Computed values

With HSE06@PBE, we obtain for ordered Rb0.5Li0.5PbCl3 (P4/mmm) (on the lattice of CsLiPb2Cl6) a theoretical band gap of 2.11 eV. Calculations on ordered WS0.5Se1.5 (Pmm2) with optB88-vdW yield a theoretical band gap of 0.85 eV.